We ran PET-OMat-S (machine-learned potential) on tetragonal Li2CdSiSe4 in #82 (ε_biax = +1.2% in the (001) plane) and found that its volume is 25.2 Å³/atom.